Formula  Symmetry  Case  Theory  Cell volume per atom [Å³ per atom]
Ti-Mn-Al compound TiMn$_4$Al  F$\bar{4}$3m  under biaxial strain of -4.5% in the (111) plane  vdW-DF-cx  11
Nb2CoIr  Pmn21  -  r2SCAN  15
barium strontium tungsten oxide (Ba$_2$SrWO$_6$)  C2/m  under biaxial strain of +0.75% in the (010) plane  r2SCAN  16
silver indium gallium selenide (Ag$_3$InGa$_2$Se$_6$)  C2/m  uniaxially strained by +1.5% along [100]  PET-MAD-S 1.6 (machine-learned potential)  21